First-principles data

tetragonal BaSrTiSnO$_6$ (space group P4/mmm, #123) (SL with (m, n) = (2, 2)) was studied in GGA-PBEsol (remark: doubtful), where its hole mass (harmonic mean over directions) equals 1.547 m_e.
Within DFT-LDA, triclinic ZrBr$_2$Cl$_2$ (space group P-1, #2) (SL with (m, n) = (1, 1)) (remark: doubtful) is found to have a hole mass (harmonic mean over directions) of 1.180 m_e.
Cu2InGaO4 (space group P-3m1) (1 + 1 superlattice) was studied in DFT-LDA (remark: doubtful), where its hole mass (harmonic mean over directions) equals 2.395 m_e.
rhombohedral ScY$_2$GaN$_4$ (space group R-3m, #166) was studied in AM05, where its hole mass (harmonic mean over directions) equals 0.556 m_e.
Within DFT-LDA, ordered Sn₀.₅Ge₀.₅Te₀.₂₅S₀.₂₅Se₀.₅ (space group #6) (m/n superlattice, m = 1, n = 1) is found to have a hole mass (harmonic mean over directions) of 0.409 m_e.
Within GGA-PBEsol, tetragonal YTaO$_4$ (yttrium tantalate) (space group I-4m2, #119) is found to have a hole mass (harmonic mean over directions) of 2.779 m_e.
Within DFT-LDA, tetragonal Cs$_2$SnPbCl$_6$ (space group P4/mmm, #123) (SL with (m, n) = (1, 1)) is found to have a hole mass (harmonic mean over directions) of 0.102 m_e.
Within GGA-PBE, calcite-type GaBO3 (space group R-3c) (remark: doubtful) is found to have a hole mass (harmonic mean over directions) of 1.433 m_e.
orthorhombic In$_2$GaAlAs$_2$P$_2$ (space group Pmm2, #25) (SL with (m, n) = (3, 3)) was studied in DFT-LDA, where its hole mass (harmonic mean over directions) equals 0.135 m_e.
Within GGA-PBEsol, Sr2SeSO6 (space group P-1) (2 + 2 superlattice) is found to have a hole mass (harmonic mean over directions) of 2.573 m_e.
tetragonal CuAgAl$_2$Se$_4$ (space group I-4, #82) (SL with (m, n) = (1, 1)) was studied in GGA-PBE, where its hole mass (harmonic mean over directions) equals 0.392 m_e.
Within GGA-PBEsol, CsO (space group Immm) is found to have a hole mass (harmonic mean over directions) of 1.509 m_e.
Within GGA-PBEsol, anatase-type zirconia (space group I4$_1$/amd, #141) (remark: doubtful) is found to have a hole mass (harmonic mean over directions) of 1.186 m_e.
Cs2TlInCl6 (space group R3m) (2 + 2 superlattice) was studied in GGA-PBE, where its hole mass (harmonic mean over directions) equals 0.557 m_e.
Within GGA-PBEsol, monoclinic MgZnPI (space group Pm, #6) (SL with (m, n) = (1, 1)) (remark: doubtful) is found to have a hole mass (harmonic mean over directions) of 0.346 m_e.
tetragonal Pb$_2$HfZrO$_6$ (space group P4mm, #99) (SL with (m, n) = (1, 1)) was studied in GGA-PBE, where its hole mass (harmonic mean over directions) equals 0.549 m_e.
2H-copper scandium oxide was studied in r²SCAN (remark: doubtful), where its hole mass (harmonic mean over directions) equals 5.204 m_e.
Within rev-vdW-DF2, monoclinic Sn$_4$SSe$_2$Te (space group Pm, #6) is found to have a hole mass (harmonic mean over directions) of 0.501 m_e.
tetragonal CuGaSeS (space group P-4, #81) (SL with (m, n) = (2, 2)) was studied in GGA-PBE, where its hole mass (harmonic mean over directions) equals 0.181 m_e, its shear modulus (Hill average) equals 31.98 GPa, its Young's modulus (Hill average) equals 82.80 GPa, its Poisson's ratio (Hill average) equals 0.294, its longitudinal speed of sound in a polycrystal equals 4.749 km/s and its transverse speed of sound in a polycrystal equals 2.564 km/s.
tetragonal NaLaTiSnO$_6$ (space group P4/mmm, #123) (SL with (m, n) = (2, 2)) was studied in DFT-LDA (remark: doubtful), where its hole mass (harmonic mean over directions) equals 1.877 m_e.
Within DFT-LDA, rhombohedral Y$_2$ScInN$_4$ (space group R-3m, #166) (SL with (m, n) = (1, 1)) is found to have a hole mass (harmonic mean over directions) of 0.538 m_e.
Within GGA-PBEsol, SnPbSTe (space group Pm) (1 + 1 superlattice) (remark: doubtful) is found to have a hole mass (harmonic mean over directions) of 0.141 m_e.
tetragonal CsRbSe (space group P4/mmm, #123) (SL with (m, n) = (2, 2)) was studied in GGA-PBEsol (remark: doubtful), where its hole mass (harmonic mean over directions) equals 2.044 m_e.
trigonal Cs$_2$Ca$_2$Br$_3$Cl$_3$ (space group P-3m1, #164) (SL with (m, n) = (2, 2)) was studied in GGA-PBE, where its hole mass (harmonic mean over directions) equals 1.386 m_e.
Within GGA-PBE, defect chalcopyrite HgAl$_2$S$_4$ (remark: doubtful) is found to have a hole mass (harmonic mean over directions) of 0.532 m_e.
Within r²SCAN, cubic K$_2$SeBr$_6$ (potassium hexabromoselenate) (space group Fm-3m, #225) (remark: doubtful) is found to have a hole mass (harmonic mean over directions) of 1.075 m_e.
Within DFT-LDA, hexagonal WMoSe$_2$S$_2$ (space group P-6m2, #187) (SL with (m, n) = (2, 2)) is found to have a hole mass (harmonic mean over directions) of 0.770 m_e and a highest zone-centre vibration of the computed cell of 429.1 cm⁻¹.
Within revPBE, matlockite-type BaFBr (space group P4/nmm, #129) (remark: doubtful) is found to have a hole mass (harmonic mean over directions) of 1.597 m_e.
Within GGA-PBEsol, hexagonal SiGe (space group P-6m2, #187) (remark: doubtful: the gap is so narrow that the bands may be inverted) is found to have a hole mass (harmonic mean over directions) of 0.172 m_e.
Within DFT-LDA, CaSnF2I2 (space group P4mm) is found to have a hole mass (harmonic mean over directions) of 0.811 m_e, a shear modulus (Hill average) of 18.55 GPa, a Young's modulus (Hill average) of 46.93 GPa, an elastic constant C11 of 83.16 GPa, an elastic constant C12 of 23.84 GPa and an elastic constant C13 of 23.88 GPa.
Within GLLB-SC, tetragonal MgZnCd$_2$Te$_4$ (space group P-4m2, #115) (SL with (m, n) = (1, 1)) is found to have a hole mass (harmonic mean over directions) of 0.280 m_e.
orthorhombic ScNbO$_4$ (scandium niobate) (space group Cmmm, #65) was studied in GGA-PBE, where its hole mass (harmonic mean over directions) equals 2.206 m_e.